crystal	system	functional	remark	result
Ta(NMe2)5 adsorbed on chlorinated rutile TiO2(110), with 2.6 terminal Cl and 2.6 bridging Cl per nm²	intact molecule, surface coverage 0.87 nm^-2	r²SCAN+rVV10	the gap nearly closes, so it's sensitive to the cell and method	net Bader charge on the adsorbate 0.65 e; vacuum level shift on adsorption -2.05 eV; magnitude of the adsorbate's Hirshfeld spin moment 0.65 μB
Ru(CH₂CHCH₂)* on Ru(0001)	-	rev-vdW-DF2	-	net Bader charge on the adsorbate 0.07 e; work function change on adsorption (one adsorbate per 1.02 nm²) -0.65 eV; highest harmonic wavenumber of the adsorbate 3123 cm-1
MoH2Cp2 adsorbed on Mo(110) precovered with 1.7 (Cp) per nm²	surface cell area 1.75 nm²	rev-vdW-DF2	-	net Bader charge on the adsorbate -1.64 e; work function change on adsorption -0.32 eV; highest harmonic wavenumber of the adsorbate 3151 cm-1
NH on the N/Ti-terminated (100) surface of TiN	-	rev-vdW-DF2	-	net Bader charge on the adsorbate -0.84 e; work function change on adsorption (one adsorbate per 1.07 nm²) 0.40 eV; highest harmonic wavenumber of the adsorbate 3468 cm-1
atomic H adsorbed on Si(100)-(2×1), with one H on each dimer atom	coverage 0.85 per nm²	r²SCAN+rVV10	a bond of the surface opens	net Bader charge on the adsorbate -0.67 e; vacuum level shift on adsorption 0.00 eV; magnitude of the adsorbate's Hirshfeld spin moment 0.01 μB
CHCCHCCH on the Al/Ir-terminated (110) surface of IrAl	-	rev-vdW-DF2	-	net Bader charge on the adsorbate -1.39 e; work function change on adsorption (one adsorbate per 1.02 nm²) -0.61 eV; highest harmonic wavenumber of the adsorbate 3024 cm-1
SiH₄ on the bare dimer-reconstructed (100) surface of diamond, (2×1) with symmetric dimers	intact molecule, surface coverage 0.99 nm^-2	r²SCAN+rVV10	a lower magnetic state wasn't used; at best metastable, as a reacted form is lower in r2SCAN+rVV10	net Bader charge on the adsorbate 0.00 e; vacuum level shift on adsorption -0.08 eV
HCl on F-terminated monoclinic HfO₂(1̄11), 18.3 F per nm²	intact molecule, surface coverage 0.76 nm^-2	r²SCAN+rVV10	the surface is metastable, as it has a lower form; a bond of the surface opens	net Bader charge on the adsorbate 0.05 e; vacuum level shift on adsorption 0.00 eV
SiC adsorbed on Al-terminated θ-CuAl2(001)	-	rev-vdW-DF2	-	net Bader charge on the adsorbate -2.21 e; work function change on adsorption (one adsorbate per 1.46 nm²) 0.15 eV; highest harmonic wavenumber of the adsorbate 828 cm-1
AlCl3 adsorbed on bare In0.5Ga0.5As(110)	coverage 0.69 per nm², intact	r²SCAN+rVV10	the alloy is an ordered stand-in	net Bader charge on the adsorbate -0.03 e; vacuum level shift on adsorption 0.46 eV
BO on Al-terminated Al₃Ta(110)	-	rev-vdW-DF2	-	net Bader charge on the adsorbate -1.40 e; work function change on adsorption (one adsorbate per 1.4 nm²) 0.17 eV; highest harmonic wavenumber of the adsorbate 1374 cm-1
MeOH adsorbed on bare Ti(0001)	coverage 0.84 per nm², intact	r²SCAN+rVV10	the slab's magnetism is unchecked; the slab's magnetism is probably much exaggerated; at best metastable, as a reacted form is lower in r2SCAN+rVV10; some Bader basins are ill defined	net Bader charge on the adsorbate -0.13 e
adsorbed IrF on Ir(211) with preadsorbed B at 16.4 atoms/nm²	surface cell area 1.09 nm²	rev-vdW-DF2	-	net Bader charge on the adsorbate -0.49 e; work function change on adsorption 0.21 eV; highest harmonic wavenumber of the adsorbate 598 cm-1
HNMe2 adsorbed on fluorinated rutile SnO2(110), with 4.7 terminal F and 4.7 bridging F per nm²	intact molecule, surface coverage 0.78 nm^-2	r²SCAN+rVV10	the gap nearly closes, so it's sensitive to the cell and method	net Bader charge on the adsorbate 0.73 e; vacuum level shift on adsorption -2.39 eV; magnitude of the adsorbate's Hirshfeld spin moment 0.75 μB
CH₃N(C)CH₂CNCH₃* on Ni(111)	-	rev-vdW-DF2	-	net Bader charge on the adsorbate -0.64 e; work function change on adsorption (one adsorbate per 0.85 nm²) -1.81 eV; highest harmonic wavenumber of the adsorbate 3043 cm-1
CHCHC adsorbed on Rh(111) precovered with 4.0 N per nm²	1.01 nm² cell	rev-vdW-DF2	-	net Bader charge on the adsorbate -0.41 e; work function change on adsorption -0.46 eV; highest harmonic wavenumber of the adsorbate 3025 cm-1
adsorbed Mo(CO)₂ on silicon-terminated MoSi₂(101̄1) (hexagonal polymorph)	-	rev-vdW-DF2	the surface itself rearranges	net Bader charge on the adsorbate -0.08 e; work function change on adsorption (one adsorbate per 1.07 nm²) 0.21 eV; highest harmonic wavenumber of the adsorbate 1942 cm-1
butanal adsorbed on hydroxylated α-Al2O3(0001), with 15.3 bridging OH per nm²	coverage 0.73 per nm², intact	r²SCAN+rVV10	-	net Bader charge on the adsorbate -0.01 e; vacuum level shift on adsorption -0.05 eV
Al(C₂H₅) on Al-terminated Al₃Ti(110)	-	rev-vdW-DF2	-	net Bader charge on the adsorbate -0.06 e; work function change on adsorption (one adsorbate per 1.4 nm²) -0.17 eV; highest harmonic wavenumber of the adsorbate 2982 cm-1
pyridine adsorbed on 4H-SiC(0001), with one H on each top Si atom	coverage 1.02 per nm², intact	r²SCAN+rVV10	-	net Bader charge on the adsorbate 0.00 e; vacuum level shift on adsorption -0.10 eV
RuO₄ on an isolated monolayer of MoS₂	intact molecule, surface coverage 0.72 nm^-2	r²SCAN+rVV10	-	net Bader charge on the adsorbate -0.08 e; vacuum level shift on adsorption 0.08 eV
phenol adsorbed on α-cristobalite SiO2(101) with 4.9 single silanols per nm²	intact molecule, surface coverage 0.61 nm^-2	r²SCAN+rVV10	-	net Bader charge on the adsorbate 0.03 e; vacuum level shift on adsorption -0.10 eV
HCl adsorbed on the Si-precovered (2.6 nm⁻²), Ni/Si-terminated (111) surface of NiSi	surface cell area 1.16 nm²	rev-vdW-DF2	-	net Bader charge on the adsorbate -0.08 e; work function change on adsorption 0.30 eV; highest harmonic wavenumber of the adsorbate 2509 cm-1
CH₃O(ads) on TiSi₂(021) (C49 structure, Si termination, a < c < b)	-	rev-vdW-DF2	-	net Bader charge on the adsorbate -0.80 e; work function change on adsorption (one adsorbate per 1.36 nm²) -0.43 eV; highest harmonic wavenumber of the adsorbate 3032 cm-1